DFT results

Q: What does PBEsol+DMFT give for monoclinic Y4FeRuCo2 (space group Pm) (+1.5% (010) biaxial strain)?
A: The largest lasting moment of a d shell in the paramagnet is 0.967 μB, the largest instantaneous moment of a d shell is 2.007 μB and the mass enhancement of the quasiparticles is 1.702.

Task: estimate the PBEsol+DMFT result for rhombohedral TiNb3Co7Cu (space group R3m).
Answer: largest lasting moment of a d shell in the paramagnet 0.259 μB, largest instantaneous moment of a d shell 1.761 μB and mass enhancement of the quasiparticles 1.373

Q: What does PBEsol+DMFT give for orthorhombic BaCuO2 (space group Cmmm) (under uniaxial strain of +1.6% in the [010] direction)?
A: The largest lasting moment of a d shell in the paramagnet is 0.794 μB and the largest instantaneous moment of a d shell is 0.921 μB.

Q: What does PBEsol+DMFT give for orthorhombic PdO2F (space group C2221) (+1.5% (010) biaxial strain)?
A: The largest lasting moment of a d shell in the paramagnet is 0.720 μB and the largest instantaneous moment of a d shell is 1.279 μB.

Q: What does PBEsol+DMFT give for monoclinic PtVMoS6 (space group Cm) (with the lattice vectors of PtVMoSe6)?
A: The largest lasting moment of a d shell in the paramagnet is 0.363 μB, the largest instantaneous moment of a d shell is 1.816 μB and the mass enhancement of the quasiparticles is 1.220.

Task: estimate the PBEsol+DMFT result for tetragonal Hf2Ir2Co2GaAl (space group P-4m2) (-2.4% (001) biaxial strain).
Answer: largest lasting moment of a d shell in the paramagnet 0.606 μB, largest instantaneous moment of a d shell 1.493 μB and mass enhancement of the quasiparticles 1.936

Task: estimate the PBEsol+DMFT result for rhombohedral MgPbMn2Te4 (space group R3m) (remark: not the ground state).
Answer: largest lasting moment of a d shell in the paramagnet 4.834 μB and largest instantaneous moment of a d shell 4.851 μB

Task: estimate the PBEsol+DMFT result for tetragonal Mn5Tl2Al (space group I4/mmm) (remark: not the ground state).
Answer: largest lasting moment of a d shell in the paramagnet 2.783 μB and largest instantaneous moment of a d shell 3.143 μB

Task: estimate the PBEsol+DMFT result for trigonal AgCuF6 (space group P312).
Answer: largest lasting moment of a d shell in the paramagnet 0.270 μB and largest instantaneous moment of a d shell 0.962 μB

Q: What does PBEsol+DMFT give for hexagonal TiN (space group P63/mmc) (1.5 GPa)?
A: The largest lasting moment of a d shell in the paramagnet is 0.098 μB, the largest instantaneous moment of a d shell is 1.401 μB and the mass enhancement of the quasiparticles is 1.189.

Task: estimate the PBEsol+DMFT result for tetragonal Mn2Fe5Ga (space group I4/mmm).
Answer: largest lasting moment of a d shell in the paramagnet 2.311 μB and largest instantaneous moment of a d shell 2.597 μB

Task: estimate the PBEsol+DMFT result for tetragonal V4W3 (space group I4/mmm) ([110], [001] shear strain component = +3.6%).
Answer: largest lasting moment of a d shell in the paramagnet 0.203 μB, largest instantaneous moment of a d shell 1.847 μB and mass enhancement of the quasiparticles 1.185

Q: What does PBEsol+DMFT give for monoclinic Mn3Fe2Co (space group Pm)?
A: The largest lasting moment of a d shell in the paramagnet is 1.616 μB and the largest instantaneous moment of a d shell is 2.515 μB.

Q: What does PBEsol+DMFT give for tetragonal Ti2Au2AlIn (space group P-4m2)?
A: The largest lasting moment of a d shell in the paramagnet is 0.019 μB and the largest instantaneous moment of a d shell is 1.660 μB.

Task: estimate the PBEsol+DMFT result for cubic HfFe4Zr (space group F-43m) (under uniaxial strain of +1% in the [001] direction).
Answer: largest lasting moment of a d shell in the paramagnet 0.770 μB, largest instantaneous moment of a d shell 1.949 μB and mass enhancement of the quasiparticles 1.919

Q: What does PBEsol+DMFT give for trigonal HfVMo2N4 (space group P3m1) (-1% (0001) biaxial strain)?
A: The largest lasting moment of a d shell in the paramagnet is 0.437 μB, the largest instantaneous moment of a d shell is 1.770 μB and the mass enhancement of the quasiparticles is 1.395.